First-principles data

DFT-PBE predicts that ordered Zr₀.₅Ti₀.₅VCo₂Si₂ [No. 6] has an average distance between Ti and its 11 nearest neighbours of 2.699 angstrom and an average distance between Zr and its 11 nearest neighbours of 2.753 angstrom.